Computed values

Q: What does PBEsol on HSE06 geometries give for molybdenum at the titanium position (Mo_Ti) in rutile titania [P42/mnm] (charge +1, spin 1/2, about Cs symmetry, nucleus: Ti with 6 O at 1.93 to 2.01 Å, 3.61 Å from the atom with the most spin, mean of 2 alike) (remark: hardly checked against measurements for such a metal; its structure isn't quite that of the measured centre)?
A: The ⁴⁷Ti Fermi contact term a_iso is -4.00 MHz and the ⁴⁷Ti anisotropic hyperfine coupling b (A∥ = a + 2b) is -0.55 MHz.